Relaxed structures from a DFT study of these cases:
- an N dangling bond (backed by two Al and one Ga) with O in place of the N near the interface of Si3N4 on the polar faces of Al0.25Ga0.75N
- an N dangling bond (backed by two Al and one Ga) near the interface of Si3N4 on the polar faces of Al0.25Ga0.75N

They can include metastable forms and reference structures, such as a clean host or a free molecule. Learned potentials proposed many of the starting structures, and made any amorphous part.

A periodic cell (Al20Ga55H20N145OSi50), relaxed in r2SCAN:
291
Lattice="11.4786 0 0 -0.4415 11.4701 0 -0.3003 -0.2072 23.7841" pbc="T T T"
H 7.33 10.305 0.015
N 10.21 1.179 0.473
N 0.038 6.659 0.537
N 9.175 4.41 0.679
N 6.994 1.979 0.777
N 3.828 2.713 0.835
N 0.747 3.528 0.839
N 6.094 5.033 0.766
N 2.1 8.906 0.842
N 4.305 11.079 0.775
N 1.624 0.407 0.949
N 3.1 5.809 0.941
N 8.317 7.395 0.911
N 5.24 8.048 0.906
O 10.582 9.701 0.994
N 7.502 10.417 1.003
Ga 8.745 2.491 1.241
Ga 10.147 7.863 1.331
Al 9.29 10.945 1.31
Ga 6.551 0.272 1.412
Ga 3.354 0.889 1.435
Al 0.406 1.682 1.355
Ga 5.691 3.188 1.393
Ga 10.949 4.878 1.399
Ga 7.841 5.584 1.437
Al 4.763 6.272 1.446
Ga 1.792 7.053 1.375
Al 0.819 10.187 1.434
Ga 2.579 4.1 1.455
Ga 6.984 8.637 1.542
Ga 3.89 9.334 1.491
N 8.793 2.518 3.249
N 9.229 10.945 3.235
N 0.361 1.759 3.271
N 10.966 4.851 3.31
N 10.106 7.845 3.289
N 0.871 10.082 3.34
N 6.53 0.206 3.361
N 3.492 0.957 3.38
N 5.665 3.323 3.351
N 2.577 4.06 3.402
N 7.827 5.554 3.361
N 4.825 6.332 3.368
N 1.738 7.115 3.371
N 6.949 8.617 3.449
N 3.898 9.321 3.417
Ga 1.688 0.45 3.926
Ga 10.099 1.245 3.942
Ga 6.999 2.014 3.925
Ga 9.202 4.29 3.947
Al 3.044 5.831 3.925
Ga 10.55 9.655 3.925
Ga 3.905 2.756 3.984
Ga 0.806 3.522 3.965
Al 6.09 5.059 3.968
Ga -0.031 6.612 3.993
Ga 8.334 7.347 3.975
Al 5.217 8.081 4.011
Al 2.141 8.858 4.002
Ga 7.46 10.439 3.967
Ga 4.347 11.146 4.028
N 3 5.846 5.849
N 1.695 0.464 5.896
N 10.099 1.231 5.894
N 6.989 1.959 5.897
N 3.897 2.753 5.927
N 0.776 3.547 5.92
N 9.253 4.303 5.897
N 6.108 5.045 5.854
N -0.029 6.561 5.942
N 8.337 7.362 5.91
N 5.193 8.131 5.891
N 2.167 8.853 5.901
N 10.537 9.653 5.88
N 7.423 10.458 5.919
N 4.371 11.131 5.981
Al 6.549 0.215 6.53
Ga 8.762 2.501 6.511
Ga 5.671 3.261 6.531
Ga 2.571 4.053 6.523
Al 10.983 4.804 6.522
Ga 7.875 5.56 6.496
Ga 4.776 6.321 6.517
Al 1.723 7.097 6.494
Ga 10.115 7.877 6.532
Ga 6.978 8.646 6.503
Al 3.896 9.368 6.524
Ga 0.833 10.147 6.549
Ga 9.213 10.918 6.541
Ga 3.456 0.966 6.563
Ga 0.386 1.741 6.56
N 6.537 0.217 8.434
N 10.992 4.792 8.418
N 7.827 5.555 8.431
N 1.727 7.097 8.383
N 6.946 8.627 8.447
N 3.924 9.331 8.414
N 3.424 1.003 8.526
N 0.418 1.702 8.53
N 8.758 2.504 8.453
N 5.632 3.285 8.489
N 2.612 4.007 8.484
N 4.829 6.316 8.475
N 10.107 7.912 8.473
N 0.847 10.193 8.523
N 9.213 10.916 8.493
Ga 9.2 4.313 9.029
Ga -0.038 6.604 9.028
Ga 8.316 7.361 9.015
Al 5.223 8.092 9.03
Ga 10.088 1.237 9.11
Ga 6.981 1.999 9.092
Al 3.9 2.758 9.104
Ga 0.842 3.518 9.134
Al 6.108 5.034 9.05
Ga 3.022 5.815 9.091
Ga 2.155 8.859 9.114
Ga 7.429 10.41 9.084
Ga 4.31 11.136 9.066
Al 1.719 0.455 9.17
Ga 10.56 9.694 9.19
N 6.128 5.002 10.944
N 8.343 7.382 10.923
N 5.21 8.088 10.916
N 3.903 2.766 11.003
N 9.194 4.314 10.952
N 2.965 5.842 11.038
N -0.017 6.643 10.95
N 7.43 10.412 11.046
N 4.263 11.05 11.007
N 1.687 0.455 11.095
N 10.068 1.296 11.054
N 7.039 1.982 11.063
N 0.818 3.496 11.133
N 2.179 8.807 11.081
N 10.558 9.756 11.21
Ga 10.966 4.868 11.528
Ga 6.464 0.168 11.591
Al 8.786 2.58 11.58
Ga 5.67 3.231 11.633
Ga 7.86 5.621 11.583
Ga 4.783 6.273 11.557
Ga 10.098 7.901 11.603
Ga 6.983 8.597 11.563
Al 3.928 9.269 11.608
Ga 3.476 0.97 11.712
Al 0.352 1.708 11.655
Al 1.669 7.071 11.677
Ga 2.604 4.058 11.785
Ga 9.13 11.026 11.757
Ga 0.943 10.118 11.87
H 0.228 1.509 13.233
H 3.718 1.124 13.29
N 6.092 0.009 13.422
N 8.941 2.946 13.386
N 10.791 5.202 13.454
N 8.072 5.771 13.499
N 5.005 6.111 13.455
N 1.392 7.152 13.549
N 9.989 7.818 13.496
N 6.976 8.283 13.45
N 4.055 8.695 13.557
N 5.573 3.144 13.728
N 2.95 4.277 13.659
N 9.02 -0.003 13.803
N 1.571 9.833 13.816
H 6.546 3.395 13.944
H -0.019 4.535 13.873
Si 9.145 4.566 13.935
Si 8.392 7.416 14.007
Si 5.486 7.62 14.044
H 4.258 9.629 13.951
Si -0.216 6.842 14.117
Si 4.552 4.658 14.213
H 0.44 2.651 14.295
Si 2.38 8.345 14.317
Si 5.602 1.344 14.449
H 9.319 10.972 14.354
Si 6.955 11.184 14.485
Si 8.836 1.722 14.566
N 0.548 3.389 15.003
N 7.257 1.386 15.146
Si 2.169 3.899 15.121
Si 0.891 10.605 15.11
N 1.52 0.807 15.378
N 10.666 10.648 15.533
N 9.198 4.32 15.604
N 3.366 2.739 15.71
N 8.46 7.857 15.714
N 4.654 0.465 15.771
N 10.091 1.837 15.77
N 5.684 7.656 15.755
N 6.585 10.178 15.789
N 4.705 4.838 15.946
N -0.387 6.792 15.869
Si 10.613 3.458 16.028
N 2.803 8.046 16.007
Si -0.106 0.808 16.138
Si 3.018 1.179 16.145
H 9.038 5.113 16.21
N 1.945 5.254 16.248
Si 7.031 8.589 16.296
Si 9.801 7.584 16.75
Si 4.366 7.929 16.749
Si 4.535 3.347 16.841
N 1.28 10.023 16.75
Si 5.264 10.865 16.779
H 6.421 2.069 16.927
Si 0.494 5.752 17.007
Si 3.438 5.396 17.054
Si -0.371 10.198 17.153
N 4.24 9.576 17.386
N 11.07 4.208 17.47
Si 2.504 9.166 17.452
N 5.694 2.37 17.583
H 6.808 6.039 17.683
N 2.589 1.354 17.793
N 10.294 8.915 17.794
N -0.15 0.315 17.863
N 9.394 6.433 17.942
N 6.849 0.122 18.032
N 4.049 6.702 17.954
N 7.078 8.766 18.009
N 3.488 4.006 18.056
H 2.031 0.617 18.197
N 0.599 6.747 18.445
H 8.746 2.135 18.499
Si 7.922 5.988 18.643
Si 7.366 10.359 18.737
Si 2.663 2.735 18.795
Si 10.057 3.884 18.908
Si 5.914 1.278 19.01
N 9.639 2.203 18.982
N 8.349 4.425 19.193
Si 10.559 6.513 19.229
N 2.104 8.849 19.189
Si 10.357 0.681 19.279
N 8.972 10.669 19.362
Si 10.103 9.294 19.496
Si 6.495 8.123 19.574
Si 4.267 6.279 19.677
N 4.973 -0.059 19.811
N 1.288 3.029 19.826
Si 1.599 7.27 19.794
N 10.921 4.977 19.935
N 3.8 2.308 19.987
N 5.418 4.904 20.021
N 2.557 5.861 20.132
N 7.49 6.855 20.096
N 4.887 7.924 20.128
N 6.393 2.478 20.234
N 9.888 7.771 20.175
N 6.631 9.754 20.173
Si 7.105 4.046 20.293
N 2.136 0.321 20.367
N -0.031 9.887 20.441
Si 1.711 10.065 20.432
Si 1.117 4.655 20.472
Si 4.888 3.372 20.614
Si 3.768 0.745 20.652
Si 4.774 9.737 20.657
Si 1.12 1.596 20.91
N 10.982 0.933 20.998
H -0.398 10.679 20.983
Si 8.681 7.37 21.325
N 0.698 7.373 21.413
H 0.159 8.24 21.377
N 3.13 9.878 21.53
Si 7.249 10.086 21.774
N 8.364 0.275 22.015
N 7.345 4.321 22.034
N 0.764 4.833 22.188
N 9.541 6.027 22.217
N 8.164 8.723 22.185
H 7.559 0.827 22.335
N 4.064 0.943 22.332
N 4.505 3.649 22.273
N 5.522 10.149 22.262
Si 9.807 1.242 22.373
N 1.66 2.297 22.399
N 10.102 3.028 22.385
H 5.472 6.145 22.392
Si -0.171 6.252 22.496
Si 8.955 4.402 22.686
Si 5.763 4.754 22.795
Si 4.043 10.828 22.809
Si 3.417 2.415 22.898
Si 0.362 3.351 22.898
H 1.87 8.685 23.604
H 7.953 7.364 23.684
H 4.973 7.901 23.669

A periodic cell (Al20Ga55H20N145OSi50, charge +2), relaxed in r2SCAN:
291
Lattice="11.4786 0 0 -0.4415 11.4701 0 -0.3003 -0.2072 23.7841" pbc="T T T"
H 7.327 10.292 0.013
N 10.213 1.178 0.466
N 0.037 6.66 0.533
N 9.176 4.409 0.675
N 6.995 1.978 0.775
N 3.83 2.714 0.832
N 0.746 3.529 0.837
N 6.093 5.031 0.76
N 2.103 8.907 0.836
N 4.304 11.081 0.773
N 8.317 7.392 0.909
N 5.24 8.049 0.9
N 1.627 0.412 0.964
N 3.094 5.808 0.961
O 10.584 9.702 0.983
N 7.502 10.414 0.999
Ga 8.746 2.492 1.246
Ga 10.143 7.865 1.334
Al 9.289 10.942 1.31
Ga 6.556 0.267 1.416
Ga 3.368 0.891 1.445
Al 0.395 1.69 1.36
Ga 5.693 3.189 1.398
Ga 10.946 4.878 1.404
Ga 7.843 5.584 1.44
Al 4.777 6.277 1.448
Ga 1.78 7.064 1.383
Al 0.816 10.177 1.434
Ga 2.573 4.084 1.462
Ga 6.985 8.636 1.546
Ga 3.893 9.334 1.493
N 8.795 2.517 3.244
N 9.231 10.944 3.23
N 0.364 1.757 3.268
N 5.667 3.321 3.349
N 10.968 4.849 3.309
N 10.109 7.845 3.287
N 0.874 10.085 3.334
N 6.532 0.206 3.359
N 3.492 0.958 3.381
N 2.58 4.063 3.4
N 7.828 5.552 3.359
N 4.822 6.329 3.362
N 1.741 7.114 3.367
N 6.95 8.615 3.449
N 3.9 9.322 3.414
Ga 1.689 0.45 3.937
Ga 10.099 1.242 3.942
Ga 7.002 2.012 3.93
Ga 9.202 4.289 3.949
Al 3.046 5.832 3.936
Ga 10.55 9.656 3.926
Ga 3.909 2.757 3.988
Ga 0.806 3.521 3.969
Al 6.092 5.058 3.969
Ga -0.032 6.612 3.995
Ga 8.336 7.346 3.976
Al 5.219 8.082 4.012
Al 2.145 8.862 4.003
Ga 7.462 10.437 3.968
Ga 4.351 11.145 4.031
N 1.698 0.464 5.899
N 10.102 1.231 5.892
N 6.992 1.959 5.898
N 3.899 2.753 5.927
N 0.78 3.546 5.919
N 9.256 4.301 5.896
N 6.109 5.045 5.854
N 3.002 5.845 5.852
N -0.025 6.56 5.941
N 8.34 7.361 5.909
N 5.194 8.13 5.89
N 2.169 8.852 5.9
N 10.541 9.653 5.878
N 7.427 10.457 5.917
N 4.373 11.131 5.98
Al 6.552 0.214 6.528
Ga 8.766 2.501 6.51
Ga 5.675 3.261 6.531
Ga 2.573 4.052 6.525
Al 10.985 4.804 6.52
Ga 7.878 5.559 6.494
Ga 4.779 6.321 6.518
Al 1.725 7.097 6.496
Ga 10.117 7.877 6.529
Ga 6.981 8.645 6.5
Al 3.898 9.367 6.523
Ga 9.216 10.918 6.538
Ga 3.459 0.965 6.564
Ga 0.388 1.74 6.561
Ga 0.835 10.146 6.55
N 6.541 0.215 8.433
N 10.996 4.791 8.418
N 7.831 5.554 8.431
N 1.73 7.095 8.386
N 6.949 8.625 8.445
N 3.926 9.33 8.414
N 3.427 1.003 8.528
N 0.423 1.702 8.533
N 8.762 2.502 8.453
N 5.635 3.284 8.492
N 2.615 4.007 8.488
N 4.83 6.315 8.478
N 10.111 7.911 8.472
N 0.852 10.194 8.526
N 9.218 10.916 8.491
Ga 9.202 4.311 9.023
Al 6.112 5.033 9.043
Ga -0.037 6.603 9.023
Ga 8.319 7.361 9.007
Al 5.227 8.091 9.024
Ga 10.092 1.236 9.107
Ga 6.986 1.997 9.084
Al 3.903 2.757 9.098
Ga 0.844 3.518 9.128
Ga 3.025 5.815 9.085
Ga 2.158 8.858 9.107
Ga 7.434 10.407 9.073
Ga 4.314 11.135 9.058
Al 1.723 0.456 9.169
Ga 10.563 9.693 9.18
N 6.133 5.002 10.943
N -0.015 6.643 10.95
N 8.346 7.382 10.921
N 5.214 8.085 10.916
N 3.907 2.765 11.01
N 9.196 4.312 10.95
N 2.971 5.839 11.046
N 7.438 10.409 11.038
N 4.266 11.048 11.004
N 1.697 0.459 11.107
N 10.075 1.297 11.056
N 7.043 1.977 11.062
N 0.823 3.498 11.138
N 2.181 8.804 11.081
N 10.562 9.754 11.207
Ga 10.966 4.868 11.518
Ga 4.792 6.273 11.543
Ga 6.473 0.161 11.572
Al 8.789 2.578 11.573
Ga 5.681 3.23 11.614
Ga 7.867 5.622 11.567
Ga 10.1 7.902 11.59
Ga 6.987 8.599 11.553
Al 3.93 9.267 11.595
Ga 3.489 0.966 11.703
Al 0.354 1.71 11.657
Al 1.67 7.07 11.666
Ga 9.136 11.025 11.742
Ga 2.608 4.055 11.76
Ga 0.943 10.117 11.85
H 0.23 1.53 13.241
H 3.802 1.146 13.296
N 6.1 -0.014 13.407
N 8.931 2.948 13.385
N 10.782 5.203 13.449
N 6.973 8.289 13.449
N 8.065 5.777 13.494
N 5.01 6.106 13.456
N 9.987 7.81 13.49
N 1.398 7.135 13.552
N 4.053 8.688 13.556
N 5.581 3.141 13.734
N 2.971 4.277 13.678
N 9.023 -0.005 13.799
N 1.563 9.817 13.814
H 6.56 3.377 13.941
H -0.031 4.532 13.862
Si 9.139 4.565 13.931
H 4.257 9.625 13.944
Si 8.387 7.423 14.005
Si 5.486 7.629 14.041
Si -0.22 6.834 14.114
Si 4.594 4.649 14.224
H 0.442 2.665 14.291
Si 2.382 8.341 14.309
H 9.325 10.97 14.345
Si 5.596 1.328 14.407
Si 6.961 11.173 14.473
Si 8.833 1.716 14.555
N 0.541 3.402 15.006
N 7.248 1.375 15.127
Si 2.145 3.931 15.142
Si 0.883 10.596 15.104
N 1.519 0.802 15.367
N 10.66 10.648 15.53
N 9.191 4.33 15.603
N 3.333 2.768 15.722
N 8.46 7.86 15.713
N 4.649 0.481 15.754
N 10.085 1.841 15.766
N 5.685 7.653 15.755
N 6.579 10.176 15.783
N -0.386 6.797 15.87
Si 10.6 3.463 16.029
N 4.722 4.838 15.954
N 2.807 8.043 16.007
Si -0.115 0.809 16.129
Si 3.015 1.176 16.121
H 9.029 5.127 16.204
N 1.95 5.275 16.26
Si 7.031 8.589 16.295
Si 9.8 7.588 16.749
N 1.274 10.02 16.745
Si 4.546 3.353 16.843
Si 4.372 7.931 16.751
Si 5.268 10.878 16.765
H 6.422 2.064 16.922
Si 0.484 5.76 17.012
Si 3.449 5.406 17.061
Si -0.376 10.201 17.15
N 4.228 9.589 17.364
N 11.069 4.214 17.47
Si 2.495 9.168 17.453
N 5.683 2.35 17.573
H 6.811 6.039 17.681
N 2.584 1.359 17.774
N 10.292 8.918 17.794
N -0.145 0.32 17.859
N 9.398 6.441 17.948
N 6.841 0.121 18.026
N 3.491 4.005 18.05
N 4.058 6.71 17.958
N 7.073 8.769 18.007
H 1.945 0.658 18.126
N 0.598 6.751 18.449
H 8.744 2.14 18.505
Si 7.925 5.987 18.641
Si 7.363 10.363 18.734
Si 2.665 2.731 18.795
Si 10.059 3.885 18.908
Si 5.904 1.271 19.013
N 9.642 2.207 18.978
N 8.356 4.428 19.195
Si 10.562 6.517 19.236
N 2.107 8.849 19.184
Si 10.359 0.686 19.278
N 8.97 10.676 19.354
Si 10.099 9.305 19.49
Si 6.5 8.131 19.573
Si 4.275 6.284 19.683
N 4.974 -0.07 19.809
N 1.302 3.03 19.83
Si 1.603 7.271 19.793
N 10.935 4.979 19.933
N 3.824 2.296 19.958
N 5.423 4.904 20.007
N 2.563 5.863 20.129
N 7.5 6.864 20.095
N 4.892 7.926 20.128
N 6.398 2.479 20.218
N 9.881 7.78 20.179
N 6.635 9.758 20.172
N 2.136 0.323 20.349
Si 7.116 4.043 20.294
N -0.032 9.886 20.438
Si 1.712 10.068 20.427
Si 1.131 4.657 20.478
Si 3.768 0.739 20.647
Si 4.892 3.373 20.608
Si 4.776 9.735 20.662
Si 1.118 1.591 20.91
N 10.983 0.93 20.994
H -0.402 10.671 20.991
Si 8.678 7.37 21.34
N 0.684 7.37 21.398
H 0.162 8.247 21.378
N 3.126 9.88 21.525
Si 7.248 10.095 21.776
N 8.361 0.281 22.01
N 7.345 4.319 22.029
N 0.771 4.834 22.19
N 9.543 6.024 22.21
N 8.161 8.728 22.186
H 7.56 0.829 22.347
N 4.065 0.944 22.324
N 4.501 3.649 22.262
N 5.519 10.151 22.259
Si 9.806 1.242 22.377
N 1.659 2.29 22.399
N 10.106 3.029 22.376
H 5.466 6.139 22.382
Si -0.172 6.249 22.502
Si 8.955 4.397 22.688
Si 5.763 4.753 22.794
Si 4.042 10.83 22.811
Si 3.419 2.412 22.898
Si 0.361 3.349 22.898
H 1.873 8.683 23.598
H 7.947 7.359 23.684
H 4.977 7.904 23.663

A periodic cell (Al20Ga55H20N145OSi50, charge +1, net moment 1 μB), relaxed in r2SCAN:
291
Lattice="11.4786 0 0 -0.4415 11.4701 0 -0.3003 -0.2072 23.7841" pbc="T T T"
H 7.329 10.292 0.017
N 10.211 1.18 0.47
N 0.039 6.659 0.537
N 9.176 4.41 0.68
N 6.994 1.979 0.774
N 3.829 2.714 0.836
N 0.748 3.528 0.839
N 6.093 5.032 0.768
N 2.102 8.905 0.843
N 4.304 11.081 0.775
N 1.624 0.407 0.946
N 3.1 5.808 0.941
N 8.317 7.393 0.914
N 5.24 8.048 0.908
O 10.582 9.7 0.992
N 7.502 10.414 1.003
Ga 8.744 2.491 1.242
Ga 10.147 7.863 1.333
Al 9.29 10.943 1.309
Ga 6.553 0.271 1.412
Ga 3.352 0.889 1.438
Al 0.406 1.681 1.356
Ga 5.692 3.186 1.397
Ga 10.95 4.877 1.402
Ga 7.842 5.583 1.441
Al 4.763 6.273 1.45
Ga 1.794 7.053 1.378
Al 0.819 10.186 1.433
Ga 2.579 4.101 1.458
Ga 6.984 8.636 1.546
Ga 3.891 9.334 1.492
N 8.792 2.516 3.249
N 9.229 10.942 3.234
N 0.361 1.757 3.271
N 10.966 4.848 3.312
N 10.106 7.842 3.291
N 0.872 10.08 3.34
N 6.531 0.204 3.361
N 3.492 0.955 3.382
N 5.665 3.32 3.354
N 2.578 4.057 3.405
N 7.827 5.55 3.364
N 4.825 6.329 3.371
N 1.738 7.113 3.373
N 3.898 9.319 3.418
N 6.949 8.614 3.452
Ga 1.687 0.448 3.925
Ga 10.099 1.242 3.939
Ga 6.999 2.01 3.925
Ga 9.202 4.287 3.947
Al 3.044 5.829 3.926
Ga 10.55 9.653 3.923
Ga 3.905 2.754 3.985
Ga 0.806 3.518 3.965
Al 6.089 5.056 3.97
Ga -0.03 6.61 3.993
Ga 8.335 7.344 3.975
Al 5.217 8.078 4.012
Al 2.141 8.856 4.001
Ga 7.46 10.437 3.965
Ga 4.347 11.143 4.027
N 1.695 0.46 5.897
N 10.099 1.226 5.894
N 6.989 1.955 5.899
N 3.897 2.748 5.931
N 0.776 3.542 5.922
N 9.253 4.298 5.899
N 6.107 5.04 5.858
N 3 5.84 5.854
N -0.029 6.556 5.945
N 8.337 7.357 5.912
N 5.192 8.126 5.894
N 2.167 8.847 5.904
N 10.537 9.649 5.88
N 7.423 10.453 5.92
N 4.371 11.126 5.983
Al 6.549 0.21 6.526
Ga 8.763 2.496 6.507
Ga 5.672 3.256 6.529
Ga 2.571 4.047 6.52
Al 10.983 4.8 6.519
Ga 7.875 5.555 6.493
Ga 4.776 6.316 6.515
Al 1.723 7.091 6.493
Ga 10.115 7.872 6.527
Ga 6.978 8.641 6.499
Al 3.895 9.363 6.522
Ga 0.832 10.142 6.545
Ga 9.213 10.914 6.536
Ga 3.456 0.96 6.559
Ga 0.385 1.736 6.556
N 6.537 0.21 8.434
N 10.991 4.786 8.419
N 7.826 5.549 8.432
N 1.728 7.088 8.388
N 6.945 8.62 8.447
N 3.923 9.324 8.415
N 3.423 0.995 8.528
N 0.418 1.696 8.532
N 8.759 2.497 8.454
N 5.632 3.278 8.494
N 2.612 4 8.49
N 4.826 6.309 8.482
N 10.107 7.905 8.473
N 0.848 10.186 8.523
N 9.213 10.911 8.492
Ga 9.198 4.306 9.023
Al 6.108 5.027 9.045
Ga -0.04 6.598 9.023
Ga 8.315 7.355 9.008
Al 5.223 8.085 9.024
Ga 10.088 1.23 9.105
Ga 6.984 1.991 9.083
Al 3.9 2.747 9.094
Ga 0.838 3.511 9.123
Ga 3.021 5.807 9.086
Ga 2.154 8.853 9.107
Ga 7.43 10.402 9.074
Ga 4.311 11.128 9.059
Al 1.718 0.448 9.165
Ga 10.56 9.687 9.18
N 9.192 4.307 10.95
N 6.128 4.997 10.948
N -0.018 6.637 10.95
N 8.342 7.375 10.921
N 5.208 8.078 10.917
N 3.905 2.753 11.008
N 7.433 10.403 11.04
N 4.264 11.04 11.005
N 1.686 0.447 11.098
N 10.07 1.291 11.055
N 7.04 1.973 11.062
N 0.819 3.491 11.137
N 2.966 5.826 11.055
N 2.177 8.795 11.081
N 10.558 9.747 11.204
Ga 10.961 4.864 11.52
Ga 4.788 6.268 11.548
Ga 6.468 0.156 11.578
Al 8.787 2.573 11.574
Ga 5.678 3.223 11.609
Ga 7.865 5.617 11.575
Ga 10.095 7.896 11.595
Ga 6.983 8.592 11.554
Al 3.925 9.26 11.599
Ga 3.476 0.948 11.707
Al 0.35 1.7 11.653
Ga 2.607 4.034 11.74
Al 1.664 7.064 11.672
Ga 9.133 11.017 11.744
Ga 0.937 10.107 11.856
H 0.232 1.535 13.237
H 3.722 1.121 13.286
N 6.108 0 13.415
N 8.93 2.944 13.384
N 10.773 5.202 13.448
N 6.97 8.28 13.446
N 8.054 5.769 13.499
N 4.986 6.109 13.462
N 9.985 7.814 13.491
N 1.4 7.118 13.557
N 4.049 8.688 13.556
N 5.589 3.137 13.749
N 2.991 4.242 13.697
N 9.033 -0.01 13.798
N 1.557 9.808 13.814
H 6.573 3.374 13.931
H -0.041 4.533 13.863
Si 9.131 4.564 13.934
H 4.249 9.624 13.947
Si 8.387 7.415 14.006
Si 5.48 7.631 14.046
Si -0.228 6.836 14.116
Si 4.623 4.652 14.244
H 0.448 2.674 14.291
Si 2.378 8.334 14.321
H 9.335 10.966 14.348
Si 5.642 1.331 14.436
Si 6.972 11.168 14.477
Si 8.848 1.713 14.557
N 0.536 3.415 15.003
N 7.274 1.373 15.145
Si 0.888 10.598 15.104
Si 2.126 3.953 15.172
N 1.528 0.806 15.359
N 10.667 10.655 15.531
N 9.184 4.325 15.605
N 3.32 2.795 15.726
N 8.457 7.86 15.712
N 4.66 0.503 15.752
N 10.1 1.844 15.762
N 5.681 7.657 15.755
N 6.582 10.177 15.786
N -0.392 6.799 15.868
Si 10.597 3.469 16.034
N 4.733 4.846 15.964
N 2.803 8.045 16.011
Si -0.104 0.811 16.133
Si 3.024 1.181 16.111
H 9.022 5.122 16.206
N 1.948 5.293 16.263
Si 7.03 8.589 16.3
N 1.279 10.027 16.744
Si 9.796 7.592 16.752
Si 4.369 7.946 16.751
Si 5.272 10.88 16.776
H 6.438 2.078 16.93
Si 4.565 3.369 16.861
Si 0.479 5.774 17.02
Si 3.449 5.421 17.068
Si -0.37 10.204 17.154
N 4.234 9.598 17.368
N 11.072 4.22 17.468
Si 2.501 9.174 17.455
N 5.701 2.371 17.579
H 6.812 6.044 17.681
N 2.596 1.376 17.762
N 10.291 8.923 17.791
N -0.136 0.327 17.858
N 9.396 6.44 17.945
N 6.848 0.131 18.028
N 3.486 4.008 18.04
N 4.063 6.719 17.96
N 7.074 8.772 18.01
H 1.952 0.673 18.106
N 0.594 6.762 18.449
H 8.739 2.145 18.518
Si 7.923 5.994 18.646
Si 7.367 10.367 18.736
Si 2.666 2.736 18.8
Si 10.057 3.893 18.912
Si 5.913 1.279 19.022
N 9.647 2.212 18.97
N 8.352 4.43 19.193
Si 10.557 6.523 19.238
N 2.108 8.856 19.184
Si 10.362 0.691 19.279
N 8.975 10.681 19.351
Si 10.102 9.303 19.497
Si 6.5 8.132 19.581
Si 4.275 6.292 19.691
N 4.976 -0.057 19.808
N 1.297 3.036 19.821
Si 1.599 7.279 19.798
N 10.926 4.984 19.933
N 3.822 2.306 19.963
N 5.416 4.906 20.009
N 2.56 5.866 20.121
N 7.49 6.859 20.098
N 4.89 7.934 20.133
N 6.401 2.483 20.231
N 9.884 7.782 20.178
N 6.636 9.763 20.173
N 2.138 0.334 20.343
Si 7.112 4.051 20.298
N -0.028 9.896 20.434
Si 1.713 10.077 20.424
Si 1.119 4.662 20.476
Si 3.769 0.745 20.649
Si 4.895 3.375 20.617
Si 4.776 9.745 20.662
Si 1.121 1.6 20.91
N 10.985 0.939 20.993
H -0.396 10.685 20.98
Si 8.68 7.376 21.333
N 0.699 7.376 21.409
H 0.163 8.245 21.377
N 3.128 9.893 21.522
Si 7.249 10.096 21.778
N 8.364 0.283 22.011
N 7.344 4.327 22.034
N 0.767 4.837 22.188
N 9.543 6.031 22.215
N 8.162 8.73 22.185
H 7.561 0.833 22.341
N 4.064 0.95 22.326
N 4.503 3.652 22.269
N 5.52 10.157 22.26
Si 9.807 1.247 22.378
N 1.662 2.302 22.393
N 10.104 3.032 22.381
H 5.466 6.143 22.39
Si -0.169 6.255 22.501
Si 8.956 4.405 22.69
Si 5.762 4.756 22.802
Si 4.041 10.835 22.811
Si 3.417 2.418 22.901
Si 0.363 3.354 22.899
H 1.87 8.684 23.605
H 7.951 7.359 23.687
H 4.974 7.9 23.671
